- BaHOI [No. 62], substitutional calcium on the barium site, site fraction 1/8: DD-r2SCANH computed widest gap near the Fermi level 6.339 eV, computed gap between filled and empty levels 6.339 eV
- TaRu3Al2 [No. 123], (110) face, slab thickness = 6.5 Å: rVV10 computed band gap 0.00 eV
- Cu2HgIn2S5 [No. 8]: r²SCAN shortest distance between two atoms 2.294 Å
- ZrAg3S4 [No. 215], neutral silver vacancy, 32-atom supercell, elemental reference states: GGA-PBEsol formation energy 1.37 eV
- MnRhCoGe [No. 216]: PET-OMat-S (machine-learned potential) shear modulus (Hill average) 65.47 GPa, Young's modulus (Hill average) 175.2 GPa, elastic constant C11 231.1 GPa, elastic constant C12 154.6 GPa, elastic constant C44 93.90 GPa, Poisson's ratio (Hill average) 0.338
- Pb4SnS5 [No. 12], neutral interstitial copper atom, 30-atom supercell, elemental reference states: HSE (remark: doubtful: it includes the strain energy of another functional's geometry) formation energy 1.52 eV
- IrCo2Al3 [No. 123], neutral aluminum antisite on the cobalt site, 24-site supercell: HSE12 density of states within about 0.4 eV of the Fermi level 0.147 states/eV per atom, spin polarisation near the Fermi level 0.36 %, net spin moment of the cell 6.83 μB, largest spin moment on one atom 1.481 μB
- MgGa2HfO6 [No. 146], neutral magnesium antisite on the gallium site (site 1 of 2), 40-atom supercell, elemental reference states: GGA-PBEsol formation energy 0.33 eV
- WC-type TaN, substitutional lutetium on the tantalum site, site fraction 1/18: GAM substitution energy 1.40 eV
- Sr3SeTe2 [Immm]: AM05 (remark: doubtful: it includes the strain energy of another functional's geometry) formation energy -1.95 eV/atom
- HfSeTe [No. 8], 2D sheet, 2L: HSEsol (remark: doubtful: this k-mesh is coarse for a metal) electron affinity 4.79 eV
- CoNiSi [Pnma]: r2SCAN-L density of states within about 0.4 eV of the Fermi level 0.803 states/eV per atom
- La11ZrZn12Sn12 [No. 162]: r²SCAN density of states within about 0.4 eV of the Fermi level 0.312 states/eV per atom
- Hf2TaIr [P4/mmm], Ni substituting for Ir, 1 in 8: r²SCAN substitution energy 1.17 eV
- Ti3Ga2O [No. 213]: GGA-PBEsol density of states within about 0.4 eV of the Fermi level 0.478 states/eV per atom
- Ba2GeTe5 [Cm], neutral Ba vacancy, 32-atom cell, from the pure elements: MS1 (remark: doubtful: it includes the strain energy of another functional's geometry) formation energy 4.79 eV